- Sc-Ni-Al compound Sc12Ni6Al (Im-3, cubic): r2SCAN meta-GGA electrons per atom (filled shells, Sc 3d) 1.9, band centre from the Fermi level (filled shells, Sc 3d) -1.49 eV, electrons per atom (filled shells, Ni 3d) 8.9, band centre from the Fermi level (filled shells, Ni 3d) -2.25 eV, electrons per atom (filled shells, Al 3p) 3.0, band centre from the Fermi level (filled shells, Al 3p) -1.67 eV
- LaIrCN (P4/nmm, tetragonal): r2SCAN meta-GGA nearest neighbours (C–N) 1.38 Å, nearest neighbours (Ir–C) 2.24 Å, nearest neighbours (La–N) 2.56 Å
- Hf-V-W compound HfVW (Imma, orthorhombic): r2SCAN meta-GGA states at the Fermi level per eV per atom of its element (Hf 5d) 1.18, states at the Fermi level per eV per atom of its element (V 3d) 1.70, states at the Fermi level per eV per atom of its element (W 5d) 0.45
- cesium iridium oxide (Cs4IrO4) (C2/m, monoclinic): r2SCAN meta-GGA magnetic moment 0.00 μB per atom
- calcium lanthanum aluminum silicide (CaLaAl2Si2) (P-3m1, trigonal): r2SCAN meta-GGA nearest neighbours (Al–Si) 2.43 Å, nearest neighbours (Ca–Si) 3.23 Å, nearest neighbours (La–Al) 3.30 Å
- Ba6PdPt2 (P-31m): r2SCAN+rVV10 bulk modulus 15 GPa
- La-Pd-Pt compound LaPd10Pt2 (Fmmm, orthorhombic): r2SCAN meta-GGA electrons per atom (filled shells, La 5d) 1.8, band centre from the Fermi level (filled shells, La 5d) -2.83 eV, electrons per atom (filled shells, La 4f) 0.2, band centre from the Fermi level (filled shells, La 4f) -1.94 eV, electrons per atom (filled shells, Pd 4d) 9.3, band centre from the Fermi level (filled shells, Pd 4d) -2.45 eV
- Fe-Ni-Pt compound FeNiPt2 (P4/mmm, tetragonal): r2SCAN meta-GGA volume 13.5 Å³ per atom
- Ba-Mg-Al compound BaMg2Al2 (I4/mmm, tetragonal): r2SCAN meta-GGA interband ε2 (3 eV) 15, interband ε2 (5 eV) 2.8
- NiGeS3 (C2/m, monoclinic): r2SCAN+rVV10 electron density of states mass 1.3 m_e, effective density of conduction states at 300 K 3.8e+19 per cm³, distance to the next conduction band 0.11 eV, hole mass 2.4 m_e, hole density of states mass 3.2 m_e, effective density of valence states at 300 K 1.5e+20 per cm³
- La-Zn compound La2Zn3 (Cmcm, orthorhombic): r2SCAN meta-GGA electrons per atom (filled shells, La 5d) 2.7, band centre from the Fermi level (filled shells, La 5d) -1.57 eV, electrons per atom (filled shells, La 4f) 0.2, band centre from the Fermi level (filled shells, La 4f) -1.02 eV, electrons per atom (filled shells, Zn 3d) 9.9, band centre from the Fermi level (filled shells, Zn 3d) -7.25 eV
- zirconium nickel phosphide (Zr2Ni2P3) (C2/m, monoclinic): r2SCAN meta-GGA bulk modulus 161 GPa
- Ti-Ta-Zn compound Ti3TaZn (C2/m, monoclinic): r2SCAN meta-GGA states at the Fermi level 0.87 per eV per atom
- zirconium iron nitride (Zr4Fe2N) (Fd-3m, cubic): r2SCAN meta-GGA (remark: metallic, and in good metals electrons carry most of the heat) bulk over shear modulus 1.94, longitudinal sound speed 5.67 km/s, transverse sound speed 3.13 km/s, mean sound speed 3.49 km/s, Debye temperature 409 K, minimum lattice thermal conductivity 1.0 W/(m K)
- Ba-Ir-Al compound BaIrAl4 (Pmma, orthorhombic): r2SCAN meta-GGA nearest neighbours (Ir–Al) 2.37 Å, nearest neighbours (Ba–Ir) 3.39 Å
- Ba-Cu-Au compound Ba8CuAu2 (C2/m, monoclinic): r2SCAN meta-GGA nearest neighbours (Ba–Au) 3.25 Å, nearest neighbours (Ba–Cu) 3.26 Å